First-principles data

## diamond-cubic Ge (Fd-3m), sodium interstitial defect, using elemental reference phases for the atomic chemical potentials
r2SCAN with HSE06 band edges results
remark: an unsure finite-size correction; a lower state may be missing; not checked against measurements
formation energy with the Fermi level at midgap: 1.04 eV
lowest-formation-energy charge state at midgap: 1 e

## As2Se3 (C2/m), fluorine substituting for selenium, at the 4i position with 3 As nearest neighbours, average bond length 2.64 Å, with elemental reservoirs
HSE06 results
remark: not checked against measurements
formation energy with the Fermi level at midgap: -2.20 eV
lowest-formation-energy charge state at midgap: 1 e
defect formation energy ΔHD,q (q = +1, EF = EV): -2.71 eV
defect formation energy ΔHD,q (q = -1, EF = EV): -1.57 eV

## YAG (Y3Al5O12) (Ia-3d), germanium substituting for yttrium, using elemental reference phases for the atomic chemical potentials
rev-vdW-DF2 with HSE06 band edges results
remark: not checked against measurements
formation energy with the Fermi level at midgap: 7.61 eV
lowest-formation-energy charge state at midgap: -1 e

## monoclinic HfO2 (P21/c), Au on Hf's site, with the pure elements as reservoirs
r2SCAN with HSE06 band edges results
remark: not checked against measurements
formation energy with the Fermi level at midgap: 11.61 eV
lowest-formation-energy charge state at midgap: -1 e

## CuAu-I GaAlAs2, boron substituting for aluminum, chemically ordered alloy, elemental reservoirs (Δμi = 0 for all species)
HSE06 results
remark: not checked against measurements
formation energy with the Fermi level at midgap: 2.04 eV
lowest-formation-energy charge state at midgap: 0.00 e
defect formation energy ΔHD,q (q = 0, EF = EV): 2.04 eV

## rhombohedral BaTiO3, carbon substituting for barium, using elemental reference phases for the atomic chemical potentials
r2SCAN with HSE06 band edges results
remark: not checked against measurements
formation energy with the Fermi level at midgap: 6.35 eV
lowest-formation-energy charge state at midgap: 2 e

## zinc-blende SiC, yttrium substituting for carbon, using elemental reference phases for the atomic chemical potentials
rev-vdW-DF2 with HSE06 band edges results
remark: not converged with the cell's size; not checked against measurements
formation energy with the Fermi level at midgap: 8.62 eV
lowest-formation-energy charge state at midgap: 2 e

## B-Ta2O5 (C2/c), interstitial Mo, with the pure elements as reservoirs
HSE06 results
remark: a lower state may be missing; a hybrid suits this metal reservoir poorly; not checked against measurements
formation energy with the Fermi level at midgap: -1.63 eV
lowest-formation-energy charge state at midgap: 4 e
defect formation energy ΔHD,q (q = +5, EF = EV): -13.40 eV
defect formation energy ΔHD,q (q = +4, EF = EV): -11.15 eV
defect formation energy ΔHD,q (q = +3, EF = EV): -8.48 eV
defect formation energy ΔHD,q (q = +2, EF = EV): -5.03 eV

## wurtzite CdS (P63mc), La on Cd's site, with the pure elements as reservoirs
HSE06 results
remark: a hybrid suits this metal reservoir poorly; not checked against measurements
formation energy with the Fermi level at midgap: -3.28 eV
lowest-formation-energy charge state at midgap: 1 e
defect formation energy ΔHD,q (q = +1, EF = EV): -4.40 eV

## FeSi-type RuSi (P2_13), carbon interstitial defect, using elemental reference phases for the atomic chemical potentials
rev-vdW-DF2 with HSE06 band edges results
remark: an unsure finite-size correction; a lower state may be missing; not checked against measurements
formation energy with the Fermi level at midgap: 3.98 eV
lowest-formation-energy charge state at midgap: 0.00 e

## GeAsSe (Pnna), Sb on Se's site, with the pure elements as reservoirs
r2SCAN+rVV10 with HSE06 band edges results
remark: not checked against measurements
formation energy with the Fermi level at midgap: 1.58 eV
lowest-formation-energy charge state at midgap: 0.00 e

## wurtzite ZnO (P63mc), interstitial Pd, with the pure elements as reservoirs
rev-vdW-DF2 with HSE06 band edges results
remark: a lower state may be missing; not checked against measurements
formation energy with the Fermi level at midgap: 3.83 eV
lowest-formation-energy charge state at midgap: 1 e

## ScAl7N8 (Cm), gallium substituting for scandium, chemically ordered alloy, elemental reservoirs (Δμi = 0 for all species)
r2SCAN with HSE06 band edges results
remark: not checked against measurements
formation energy with the Fermi level at midgap: 1.71 eV
lowest-formation-energy charge state at midgap: 0.00 e

## WO3 (P2_1/c), potassium interstitial defect, using elemental reference phases for the atomic chemical potentials
r2SCAN with HSE06 band edges results
remark: a lower state may be missing; not checked against measurements
formation energy with the Fermi level at midgap: -3.23 eV
lowest-formation-energy charge state at midgap: 1 e

## alpha-AlF3, cobalt substituting for aluminum, using elemental reference phases for the atomic chemical potentials
rev-vdW-DF2 with HSE06 band edges results
remark: not checked against measurements
formation energy with the Fermi level at midgap: 7.76 eV
lowest-formation-energy charge state at midgap: 0.00 e

## sinoite (Si2ON2), iron interstitial defect, using elemental reference phases for the atomic chemical potentials
HSE06 results
remark: a lower state may be missing; a hybrid suits this metal reservoir poorly; not checked against measurements
formation energy with the Fermi level at midgap: 2.77 eV
lowest-formation-energy charge state at midgap: 1 e
defect formation energy ΔHD,q (q = +2, EF = EV): -3.05 eV
defect formation energy ΔHD,q (q = +1, EF = EV): -0.53 eV
defect formation energy ΔHD,q (q = -1, EF = EV): 9.01 eV
defect formation energy ΔHD,q (q = -2, EF = EV): 14.73 eV

## YAl3N4 (Cm), oxygen substituting for nitrogen, ordered alloy, lattice site 2a, coordination shell Al ×2, Y ×2 at avg. 1.99 Å, μi = μi(pure element)
r2SCAN with HSE06 band edges results
remark: a lower state may be missing; not checked against measurements
formation energy with the Fermi level at midgap: -3.69 eV
lowest-formation-energy charge state at midgap: 1 e

## In3AlAs4 (P-43m), copper substituting for aluminum, chemically ordered alloy, elemental reservoirs (Δμi = 0 for all species)
r2SCAN+rVV10 with HSE06 band edges results
remark: not checked against measurements
formation energy with the Fermi level at midgap: 2.41 eV
lowest-formation-energy charge state at midgap: -1 e

## α-Ga2O3, arsenic substituting for gallium, using elemental reference phases for the atomic chemical potentials
HSE06 results
remark: not checked against measurements
formation energy with the Fermi level at midgap: 1.80 eV
lowest-formation-energy charge state at midgap: 2 e
defect formation energy ΔHD,q (q = +2, EF = EV): -2.83 eV
defect formation energy ΔHD,q (q = 0, EF = EV): 4.17 eV

## ferroelectric LiTaO3 (R3c), zirconium substituting for tantalum, using elemental reference phases for the atomic chemical potentials
HSE06 results
remark: a hybrid suits this metal reservoir poorly; not checked against measurements
formation energy with the Fermi level at midgap: -0.14 eV
lowest-formation-energy charge state at midgap: -1 e
defect formation energy ΔHD,q (q = +3, EF = EV): -1.84 eV
defect formation energy ΔHD,q (q = -1, EF = EV): 2.61 eV

## B-Nb2O5 (C2/c), sodium interstitial defect, using elemental reference phases for the atomic chemical potentials
HSE06 results
remark: a lower state may be missing; not checked against measurements
formation energy with the Fermi level at midgap: -2.22 eV
lowest-formation-energy charge state at midgap: 1 e
defect formation energy ΔHD,q (q = +1, EF = EV): -4.30 eV
defect formation energy ΔHD,q (q = 0, EF = EV): -0.31 eV

## zinc-blende GeSi (F-43m), Mg on Si's site, with the pure elements as reservoirs
r2SCAN with HSE06 band edges results
remark: not checked against measurements
formation energy with the Fermi level at midgap: 1.80 eV
lowest-formation-energy charge state at midgap: -1 e

## GaAl7N8 (Cm), sodium interstitial defect, chemically ordered alloy, elemental reservoirs (Δμi = 0 for all species)
rev-vdW-DF2 with HSE06 band edges results
remark: a lower state may be missing; not checked against measurements
formation energy with the Fermi level at midgap: 4.51 eV
lowest-formation-energy charge state at midgap: 1 e

## 2H-WSe2, beryllium substituting for tungsten, using elemental reference phases for the atomic chemical potentials
rev-vdW-DF2 with HSE06 band edges results
remark: a lower state may be missing; not checked against measurements
formation energy with the Fermi level at midgap: 3.43 eV
lowest-formation-energy charge state at midgap: -1 e

## Al7BN8 (Cm), magnesium interstitial defect, chemically ordered alloy, elemental reservoirs (Δμi = 0 for all species)
HSE06 results
remark: a lower state may be missing; not checked against measurements
formation energy with the Fermi level at midgap: 1.86 eV
lowest-formation-energy charge state at midgap: 2 e
defect formation energy ΔHD,q (q = +2, EF = EV): -3.19 eV

## monoclinic ZrO2 (P21/c), Cu on Zr's site, with the pure elements as reservoirs
HSE06 results
remark: a hybrid suits this metal reservoir poorly; not checked against measurements
formation energy with the Fermi level at midgap: 9.58 eV
lowest-formation-energy charge state at midgap: -2 e
defect formation energy ΔHD,q (q = +3, EF = EV): 9.73 eV
defect formation energy ΔHD,q (q = +2, EF = EV): 10.38 eV
defect formation energy ΔHD,q (q = +1, EF = EV): 11.10 eV
defect formation energy ΔHD,q (q = -1, EF = EV): 13.45 eV

## zinc-blende GaAs (F-43m), P on As's site, with the pure elements as reservoirs
r2SCAN with HSE06 band edges results
remark: not checked against measurements
formation energy with the Fermi level at midgap: -0.10 eV
lowest-formation-energy charge state at midgap: 0.00 e

## sellaite (MgF2), tin substituting for magnesium, using elemental reference phases for the atomic chemical potentials
rev-vdW-DF2 with HSE06 band edges results
remark: not checked against measurements
formation energy with the Fermi level at midgap: 5.72 eV
lowest-formation-energy charge state at midgap: 0.00 e

## rutile (TiO2), carbon substituting for titanium, using elemental reference phases for the atomic chemical potentials
HSE06 results
remark: a hybrid suits this metal reservoir poorly; not checked against measurements
formation energy with the Fermi level at midgap: 6.84 eV
lowest-formation-energy charge state at midgap: 0.00 e
defect formation energy ΔHD,q (q = +4, EF = EV): 3.25 eV
defect formation energy ΔHD,q (q = 0, EF = EV): 6.84 eV

## alpha-GaN, titanium substituting for gallium, using elemental reference phases for the atomic chemical potentials
rev-vdW-DF2 with HSE06 band edges results
remark: not checked against measurements
formation energy with the Fermi level at midgap: -2.02 eV
lowest-formation-energy charge state at midgap: 1 e

## InAl7N8 (Cm), ruthenium interstitial defect, chemically ordered alloy, elemental reservoirs (Δμi = 0 for all species)
r2SCAN with HSE06 band edges results
remark: a lower state may be missing; an unsure finite-size correction; not converged with the cell's size; not checked against measurements
formation energy with the Fermi level at midgap: 5.92 eV
lowest-formation-energy charge state at midgap: 2 e

## rhombohedral GeTe, barium substituting for germanium, using elemental reference phases for the atomic chemical potentials
HSE06 results
remark: not checked against measurements
formation energy with the Fermi level at midgap: -2.65 eV
lowest-formation-energy charge state at midgap: 0.00 e
defect formation energy ΔHD,q (q = 0, EF = EV): -2.65 eV